We ran r²SCAN on ZnTi₃O (space group Cmcm, no. 63) and found that its TCR at 300 K is 0.40 % per K, its volume resistivity at 77 K is 4.8 micro-ohm cm, its ρ_wire (8 nm, 300 K, best of three axes) is 27 micro-ohm cm, its current-weighted electron mean free path at 300 K is 3.2 nm, its τ_Drude (300 K) is 9.6 fs and its carrier thermal conductivity at 300 K according to the Wiedemann–Franz law is 16 W m⁻¹ K⁻¹.
When Rh₃Ce (space group Pm3̄m, no. 221) is calculated with r²SCAN, the TCR at 300 K is 0.35 % per K, the volume resistivity at 77 K is 2.3 micro-ohm cm, the ρ_wire (8 nm, 300 K, best of three axes) is 20 micro-ohm cm, the current-weighted electron mean free path at 300 K is 6.6 nm, the τ_Drude (300 K) is 12 fs and the carrier thermal conductivity at 300 K according to the Wiedemann–Franz law is 55 W m⁻¹ K⁻¹.
We ran r²SCAN on Al₂PrSi₂ (space group P3̄m1, no. 164) and found that its TCR at 300 K is 0.39 % per K, its volume resistivity at 77 K is 2.4 micro-ohm cm, its ρ_wire (8 nm, 300 K, best of three axes) is 24 micro-ohm cm, its current-weighted electron mean free path at 300 K is 11 nm, its τ_Drude (300 K) is 13 fs and its carrier thermal conductivity at 300 K according to the Wiedemann–Franz law is 40 W m⁻¹ K⁻¹.
When MoP (space group I4₁md, no. 109) is calculated with r²SCAN, the TCR at 300 K is 0.40 % per K, the volume resistivity at 77 K is 2.7 micro-ohm cm, the ρ_wire (8 nm, 300 K, best of three axes) is 33 micro-ohm cm, the current-weighted electron mean free path at 300 K is 4.5 nm, the τ_Drude (300 K) is 8.3 fs and the carrier thermal conductivity at 300 K according to the Wiedemann–Franz law is 26 W m⁻¹ K⁻¹.
We ran r²SCAN on AlZn₃Ca₃ (space group Cmcm, no. 63) and found that its TCR at 300 K is 0.36 % per K, its volume resistivity at 77 K is 5.7 micro-ohm cm, its ρ_wire (8 nm, 300 K, best of three axes) is 31 micro-ohm cm, its current-weighted electron mean free path at 300 K is 6.4 nm, its τ_Drude (300 K) is 12 fs and its carrier thermal conductivity at 300 K according to the Wiedemann–Franz law is 22 W m⁻¹ K⁻¹.
When AlZr₄C₂S (space group P6̄m2, no. 187) is calculated with r²SCAN, the TCR at 300 K is 0.39 % per K, the volume resistivity at 77 K is 3.5 micro-ohm cm, the ρ_wire (8 nm, 300 K, best of three axes) is 39 micro-ohm cm, the current-weighted electron mean free path at 300 K is 12 nm, the τ_Drude (300 K) is 21 fs and the carrier thermal conductivity at 300 K according to the Wiedemann–Franz law is 27 W m⁻¹ K⁻¹.
When La₄As₃ (space group I4̄3d, no. 220) is calculated with r²SCAN, the TCR at 300 K is 0.34 % per K, the volume resistivity at 77 K is 47 micro-ohm cm, the ρ_wire (8 nm, 300 K, best of three axes) is 250 micro-ohm cm, the current-weighted electron mean free path at 300 K is 1.1 nm, the τ_Drude (300 K) is 4.4 fs and the carrier thermal conductivity at 300 K according to the Wiedemann–Franz law is 3.3 W m⁻¹ K⁻¹.
When Os₂LaSi₂ (space group I4/mmm, no. 139) is calculated with PBEsol+SOC, the TCR at 300 K is 0.37 % per K, the volume resistivity at 77 K is 3.4 micro-ohm cm, the ρ_wire (8 nm, 300 K, best of three axes) is 22 micro-ohm cm, the current-weighted electron mean free path at 300 K is 7.6 nm, the τ_Drude (300 K) is 14 fs and the carrier thermal conductivity at 300 K according to the Wiedemann–Franz law is 35 W m⁻¹ K⁻¹.